First-principles data

compound, space group, functional, remark, B_0 [GPa]
cubic Sc₂IrGa, Fm-3m, PET-OMAD-S (machine-learned potential), -, 125
tetragonal Al₅As₂Sb₃, I-4m2, DFT-PBEsol, -, 60
monoclinic Nb₂TaMo₃, P2/m, SevenNet-0 (machine-learned potential), -, 225
AgCr4NiS8, F-43m, DFT-r2SCAN, doubtful, 90
tetragonal TaPtAl, I4mm, PET-OMat-S (machine-learned potential), -, 191
trigonal InGa₅P₃As₃, P3m1, DFT-PBEsol, -, 72
tetragonal Hf₃ScTi₄P₄, I4mm, DFT-PBEsol, -, 161
tetragonal Mg₂Sc₂Cd₃Zn, P-4m2, DFT-PBEsol, -, 68
Na2HgCl4, Cmmm, PET-OMAD-S+D3(BJ) (machine-learned potential), -, 19
Ru2Ge, Immm, DFT-PBEsol, -, 244
SrNiAlGe2, I4mm, DFT-PBEsol, -, 80
tetragonal HgSc₂Se₄, P-42m, PET-OMat-S (machine-learned potential), -, 24
orthorhombic Cs₂PtCl₂Br₂, Pmm2, DFT-PBEsol, -, 10
orthorhombic Sn₂GeSi₅, Cmm2, DFT (LDA), -, 77
rhombohedral InAl₂BSb₄, R3m, DFT-PBEsol, -, 55
hexagonal MgTiAu₂Si₂, P-6m2, MACE-MPA-0 (machine-learned potential), -, 100